DFT results

PdMg₂ [I4/mcm], (100) surface, 9.5 Å film by HISS (remark: doubtful: it includes the strain energy of another functional's geometry) => γ_surf 1.25 J m-2
BeZn2CdSeTe3 [Cm] by HSE => G_VRH 23.66 GPa, Young's modulus (Voigt–Reuss–Hill average) 61.22 GPa, E_mix (ref. BeZn₃SeTe₃ and BeCd₃SeTe₃, both Cm) 10.94 meV/atom, isotropic Poisson ratio (VRH) 0.294, polycrystalline longitudinal elastic wave velocity v_l 3.857 km/s, transverse sound velocity v_t of the polycrystalline aggregate 2.084 km/s